Simulation summary

With HISS, we obtain for a defect pair of Ti at the Hf position and interstitial N (Ti_{Hf}–N_{i}) in monoclinic hafnia (space group No. 14) (net spin 1 μB at charge 0 and 0 μB at charge -1) (remark: one charge is never the lowest (negative U); this method missed its lab check) a (0/1-) CTL above the VBM of 3.14 eV and a (0/1-) CTL below the CBM of 3.44 eV. Calculations on Mg on Ti's site in tetragonal SrTiO3 (space group I4/mcm) (net spin 1 μB at charge -1 and 0 μB at charge -2) with HISS (remark: one charge is never the lowest (negative U); depends on the cell's size; the host itself traps this carrier about as well; may include a distortion of the host itself; this method missed its lab check) yield a (1-/2-) CTL above the VBM of 0.72 eV and a (1-/2-) CTL below the CBM of 3.34 eV.